Simulation summary

Q: What does PET-OMat-S (machine-learned potential) give for GeS2Se4Sn7Te2 (I4mm) (remark: doubtful: the cell and its end members may not have kept one structure)?
A: The Sn4SSe2Te–Ge4SSe2Te mixing energy (P4mm endmembers as reference) is 8.331 meV/atom.